Simulation summary

At the TASK level, the H interstitial at the a-SiO2/a-InGaZnO4 interface, structural model 2 (host a-SiO2, depth from interface 2: 0.9 Å, bonded neighbors: 1 O at q = +1, 1 Zn at q = -1) (remark: one site in one model; a metastable level in HSE06; the same calculation in HSE06 missed its lab check) shows a thermodynamic transition level ε(0/-1) relative to the valence band maximum of amorphous InGaZnO4 of 0.57 eV.